First-principles data

Within RPBE ΔSCF on r²SCAN+rVV10 geometries, a surface W atom (bonded to 10 W, and to C of the adsorbate; 0.1 Å above the adsorbate-free surface's top heavy atom) beside intact adsorbed pyridine on bare W(110) slab (coverage 0.88 per nm²) (remark: its lab check passed, but had no case like this) is found to have a BE(W 4f7/2) relative to the Fermi edge with single-line experimental calibration of 31.30 eV and an E_B(W 4f7/2) − E_B(substrate W 4f7/2) of -0.09 eV.